Simulation summary

Formula & Space group & Case & Functional & Remark & Result \\
\hline
gaseous MgCl(NEt2) & - & name: chloro(diethylamido)magnesium & G0W0@ωB97X-D3(BJ)//ωB97X-D3(BJ) & not checked against measurements & vertical ionization energy from occupied level 8 (counted from the HOMO, degenerate levels as one) 14.1 eV; vertical ionization energy from occupied level 9 (counted from the HOMO, degenerate levels as one) 14.8 eV; vertical ionization energy from occupied level 10 (counted from the HOMO, degenerate levels as one) 15.5 eV; vertical ionization energy from occupied level 11 (counted from the HOMO, degenerate levels as one) 16.1 eV; vertical ionization energy from occupied level 12 (counted from the HOMO, degenerate levels as one) 16.2 eV; vertical ionization energy from occupied level 13 (counted from the HOMO, degenerate levels as one) 19.2 eV \\
PFO(ads) → PO(ads) + F(ads) on the Co(0001) surface & - & - & harmonic transition-state theory on RPBE//rev-vdW-DF2 & - & log10(k$_{f}$/s⁻¹) at 200 °C 5.9; log10(k$_{f}$/s⁻¹) at 300 °C 7.3; log10(k$_{f}$/s⁻¹) at 400 °C 8.2; log10 k$_{b}$ (s⁻¹ per site, unit coverages) at 300 °C 6.4 \\
amorphous indium gallium zinc oxide with an atomic ratio of In:Ga:Zn = 1:4:1 & - & O atom (bonded to 3 Ga at 1.88 to 1.95 Å), defect-free, melt-quenched sample 3 & HSE06 on r2SCAN geometries & such values missed their lab check; a learned potential made the glass & ¹⁷O quadrupole coupling C_Q (eQV_zz/h) 4.65 MHz \\
intermediate in the aqueous cleavage of the Si-C bond of Si(OH)3-CH2F (a cluster model of a low-k film, as made or after a plasma) by HF & - & 3 further explicit waters, etchant at 1 mol/L, associative path; at this point: adduct & B3LYP-D4/C-PCM & - & Si(central)–C(leaving) bond length 1.903 Å; new Si–F bond length 1.753 Å; new bond–leaving group bond angle 86 degrees \\
protonolysis reaction AlF$_{3}$(g) + PH$_{3}$(g) → Al(PH$_{2}$)F$_{2}$(g) + HF(g) & - & - & CCSD(T)//ωB97X-D3(BJ) & - & H(products) − H(reactants) at 298 K 126.6 kJ mol⁻¹ \\
amorphous Al2O3 with 7.2 OH per nm² & - & C atom (bonded to 3 H and C; one of 3 alike) of intact adsorbed tBuOH, coverage 0.90 per nm² & PBEsol ΔSCF on r2SCAN+rVV10 geometries & not checked against measurements; one small patch, and a learned potential made the glass; the surface is metastable, as it has a lower form & core-level C 1s binding-energy shift (relative to C bonded to 3 H and C in gaseous tBuOH) 0.17 eV \\
substitutional Li on the Ta site in amorphous Cu$_{50}$Ta$_{50}$ & - & averaged over sites & RPBE on r2SCAN geometries & not checked against measurements; a learned potential made the glass; only 2 sites gave a value & substitution energy relative to bulk Li and bulk Ta 0.85 eV \\
pristine NiSi(010) in the Pnma setting with b as the smallest lattice parameter & - & Cl atom (bonded to Al, and to Ni of the surface) of intact adsorbed AlMeCl2, surface coverage 0.89 nm⁻² & RPBE ΔSCF on r2SCAN+rVV10 geometries & its lab check passed, but had no case like this; the thin slab distorts; the surface is metastable, as it has a lower form; at best metastable, as a reacted form is lower & Cl 2p3/2 binding energy (referenced to the Fermi level, calibrated to one measured line) 198.96 eV \\
HfZrO4 & Pc & C on O's site next to interstitial H, on the O site with 2 Hf + 1 Zr neighbours at a mean 2.11 Å, net spin 1 μB at charge +2 and 0 μB at charge +1, in a metastable form at charge +1 & HISS + one-dimensional multiphonon theory with HSE06 coupling & it has rearranged away from the named sites; one charge is never the lowest (negative U); the host also self-traps holes; depends on where the coupling is taken; such values missed their lab check badly, and real capture can be far faster & direct multiphonon hole capture cross-section at room temperature, charge state +1 1.6e-23 cm² \\
CH$_{3}$C* on Al/Cu-terminated η2-CuAl(001) (b < c < a) & - & surface cell area 1.23 nm² & optB88-vdW//rev-vdW-DF2 & not checked against measurements; the surface itself rearranges & E$_{f}$ per adsorbate at 4.9 nm⁻² (average, referenced to CH$_{4}$(g) and H$_{2}$(g)) 2.10 eV; E$_{f}$ per adsorbate at 5.7 nm⁻² (average, referenced to CH$_{4}$(g) and H$_{2}$(g)) 2.19 eV; E$_{f}$ per adsorbate at 8.1 nm⁻² (average, referenced to CH$_{4}$(g) and H$_{2}$(g)) 2.37 eV; E$_{f}$ per adsorbate at 8.9 nm⁻² (average, referenced to CH$_{4}$(g) and H$_{2}$(g)) 2.55 eV \\
SiH$_{3}$* on CO-precovered Si-terminated t-MoSi$_{2}$(112) (9.7 CO per nm²) & - & surface cell area 1.24 nm² & rev-vdW-DF2 & the surface itself rearranges; the layer rearranges into a lower form than its reference; an adsorbed state may be short-lived; the layer has a lower arrangement that the search missed; may include a further rebuilding of the surface & nearest-neighbor distance from adsorbate Si to surface Si 2.40 Å; r$_{max}$(Si–H), adsorbate-internal bonds 1.49 Å \\
orthorhombic titanium monosilicide (TiSi) & Pnma, no. 62 & Li-for-Si substitution (Li$_{Si}$), rich limits from the elemental reference phases or the onset of spontaneous vacancy formation, neglecting secondary compound phases & RPBE on r2SCAN geometries & not checked against measurements & dissolution energy of Li from bulk Li (Ti-rich) 0.50 eV; dissolution energy of Li from bulk Li (Si-rich) 1.98 eV \\
4H-silicon carbide & - & P–P defect pair (P$_{Si}$–P$_{C}$), hexagonal C site plus cubic (k) Si site, M(q = +1) = 1 μ_B, M(q = 0) = 0 μ_B & r²SCAN & one charge is never the lowest (negative U); this method missed its lab check & (+1/0) charge transition level above the VBM 2.09 eV; (+1/0) charge transition level below the CBM 0.52 eV \\
TiCl$_{2}$* + H* -> TiCl* + HCl* on Si/Ti-terminated Ti$_{5}$Si$_{3}$ (0001) & - & - & r2SCAN+rVV10//rev-vdW-DF2 & this method puts whole depositions too far uphill; run without spin, with rev-vdW-DF2's change with spin added; the program warned about an electronic state & reaction energy E$_{rxn}$, non-interacting separate adsorbates 3.38 eV \\
the gas-phase abstraction Rh(EtCp)(chd) + CH3 → Rh(cyclo[C(CHCH3)CHCHCHCH])(chd) + CH4 & - & chd: 1,3-cyclohexadiene & ωB97M-V//ωB97X-D3(BJ) & - & Eckart tunneling coefficient of the highest-lying transition state at 100 °C 6.7; Eckart tunneling coefficient of the highest-lying transition state at 200 °C 3.1; Eckart tunneling coefficient of the highest-lying transition state at 300 °C 2.1; Eckart tunneling coefficient of the highest-lying transition state at 400 °C 1.7 \\
cubic OsAl & Pm-3m, no. 221 & Ru-for-Os substitution (Ru$_{Os}$), rich limits from the elemental reference phases or the onset of spontaneous vacancy formation, neglecting secondary compound phases & RPBE on r2SCAN geometries & not checked against measurements & dissolution energy of Ru from bulk Ru (Os-rich) -0.53 eV; dissolution energy of Ru from bulk Ru (Al-rich) -1.26 eV \\